Calculated properties

Al(N(CH3)2) adsorbed on Al/Ni-terminated NiAl(110) precovered with 6.4 O per nm² (A = 0.94 nm²) was studied in rev-vdW-DF2 (remark: the search may have missed a lower arrangement of the layer), where its d(Al_ads–Ni_surf), shortest equals 2.54 Å, its d_min(Al_ads-Al_surf) equals 2.67 Å, its r(Al–N) within the adsorbate equals 1.77 Å and its r(C–N) within the adsorbate equals 1.45 Å.